{"compound": "amorphous InZnO_x (In/Zn = 5/1)", "system": "In atom (bonded to 5 O at 2.04 to 2.18 Å), quenched, defect-free, sample ID 3", "method": "HSE06 on r²SCAN geometries", "remark": "such values missed their lab check, which had only other elements; a learned potential made the glass", "quadrupole coupling constant C_Q of ¹¹⁵In [MHz]": 117}
{"compound": "4H-SiC", "space_group": "P63mc", "system": "B on C's site next to Mg on Si's site, on the quasi-cubic site of C and the quasi-cubic site of Si, net spin 0 μB at charge -1 and 1 μB at charge -2, in a metastable form at charge -1", "method": "DD-r²SCAN", "ε(-/2-) − Ev [eV]": 1.85, "Ec − ε(-/2-) [eV]": 1.65}
{"compound": "interstitial oxygen close to the interface of a-HfO2 on 1L MoS2", "system": "0.0 Å into the monolayer MoS2 from interface 2, bonded to 1 Hf + 1 S at charge 0, bonded to 1 Hf + 1 S at charge -2", "method": "HSE06+D3(BJ)", "remark": "one site in one model", "total spin magnetic moment (q = 0) [μ_B]": 0.00, "closest-neighbor bond length of the O atom, to S, charge state 0 [Å]": 1.505, "IAO charge on the oxygen atom (q = 0) [e]": -0.83}
{"compound": "AlSb", "space_group": "F-43m", "system": "Au on Al's site at the Al core of the 30° Shockley partial, Burgers vector 1/6⟨112⟩, line along ⟨110⟩, glide plane (111), core structure: glide set, with its core atoms paired along the line, one defect per 17.5 Å of line", "method": "r2SCAN meta-GGA", "remark": "this method missed its lab check in Si", "defect–dislocation binding energy at midgap EF, q = 0 at the core and q = -2 in the bulk, positive for attraction [eV]": 0.83, "binding energy to the dislocation in charge state 0 (positive = attractive) [eV]": 1.37, "binding energy to the dislocation in charge state -1 (positive = attractive) [eV]": 0.34, "binding energy to the dislocation in charge state -2 (positive = attractive) [eV]": 0.00}